{"formula": "FeMn3Ba2Sb4", "sg": "#67", "xc": "r2SCAN", "magnetic moment [μB per atom]": 0.00}
{"formula": "VCrSr2O6", "sg": "#186", "xc": "r2SCAN+U", "magnetic moment [μB per atom]": 0.00}
{"formula": "SrCO3", "sg": "#198", "xc": "r2SCAN", "magnetic moment [μB per atom]": 0.00}
{"formula": "ZrOS", "sg": "#62", "xc": "PBE", "magnetic moment [μB per atom]": 0.00}
{"formula": "PbLi4O4", "sg": "#5", "xc": "r2SCAN", "magnetic moment [μB per atom]": 0.00}
{"formula": "Cs2SeCl6", "sg": "#225", "xc": "PBE", "magnetic moment [μB per atom]": 0.00}
{"formula": "TlPd", "sg": "#194", "xc": "r2SCAN", "magnetic moment [μB per atom]": 0.00}
{"formula": "NaGaTe2", "sg": "I-42d", "xc": "PBE", "magnetic moment [μB per atom]": 0.00}
{"formula": "AuKSb", "sg": "#194", "xc": "r2SCAN", "magnetic moment [μB per atom]": 0.09}
{"formula": "VFeCaO5", "sg": "#2", "xc": "r2SCAN+U", "magnetic moment [μB per atom]": 0.00}
{"formula": "TaUB4", "sg": "#191", "xc": "r2SCAN", "remark": "the magnetic order is undecided", "magnetic moment [μB per atom]": 0.00}
{"formula": "CuBa2TeO6", "sg": "#139", "xc": "r2SCAN", "magnetic moment [μB per atom]": 0.00}
{"formula": "GeS2", "sg": "#137", "xc": "r2SCAN+D4", "magnetic moment [μB per atom]": 0.00}
{"formula": "Cu2Mn2O5", "sg": "C2/m", "xc": "r2SCAN", "magnetic moment [μB per atom]": 0.67}
{"formula": "RuPrSi2", "sg": "#11", "xc": "r2SCAN", "remark": "4f moments left out", "magnetic moment [μB per atom]": 0.00}
{"formula": "MgAg2F4", "sg": "#55", "xc": "PBE", "magnetic moment [μB per atom]": 0.00}
{"formula": "AlZnCsAs2", "sg": "#119", "xc": "r2SCAN+rVV10", "magnetic moment [μB per atom]": 0.00}
{"formula": "AgTaB2O6", "sg": "#148", "xc": "HSE06", "magnetic moment [μB per atom]": 0.00}
{"formula": "Sr2Cu3O5", "sg": "Immm", "xc": "r2SCAN", "magnetic moment [μB per atom]": 0.00}
{"formula": "Hf2SrO4F2", "sg": "#15", "xc": "r2SCAN+rVV10", "magnetic moment [μB per atom]": 0.00}
{"formula": "Ba6Hf5S16", "sg": "I4/mmm", "xc": "r2SCAN+rVV10", "magnetic moment [μB per atom]": 0.00}
{"formula": "VCo11O16", "sg": "#166", "xc": "r2SCAN+U", "magnetic moment [μB per atom]": 0.00}
{"formula": "AlAsO4", "sg": "#82", "xc": "HSE06", "magnetic moment [μB per atom]": 0.00}
{"formula": "CrRb4AsP2", "sg": "#87", "xc": "r2SCAN+rVV10", "magnetic moment [μB per atom]": 0.25}
{"formula": "BeMgSi2N4", "sg": "#7", "xc": "PBE", "magnetic moment [μB per atom]": 0.00}
{"formula": "PdRhSi", "sg": "#62", "xc": "r2SCAN", "magnetic moment [μB per atom]": 0.00}
{"formula": "SbOF3", "sg": "#2", "xc": "r2SCAN+D4", "magnetic moment [μB per atom]": 0.00}
{"formula": "InHg2AgS4", "sg": "#8", "xc": "r2SCAN", "magnetic moment [μB per atom]": 0.00}
{"formula": "GaCrIrO6", "sg": "P42nm", "xc": "r2SCAN", "magnetic moment [μB per atom]": 0.00}
{"formula": "SnSrBaO4", "sg": "#129", "xc": "r2SCAN", "magnetic moment [μB per atom]": 0.00}
{"formula": "Pr3Mg5Te8", "sg": "P3m1", "xc": "r2SCAN", "remark": "4f moments left out", "magnetic moment [μB per atom]": 0.00}
{"formula": "K2CrP2", "sg": "Ibam", "xc": "r2SCAN+rVV10", "magnetic moment [μB per atom]": 0.00}